Calculated properties

[r²SCAN] Tm₅Al₂Sb (Fmmm): formation energy = -0.59 eV/atom
[r²SCAN] Cs₄Au₂O (I4/mmm): formation energy = -0.66 eV/atom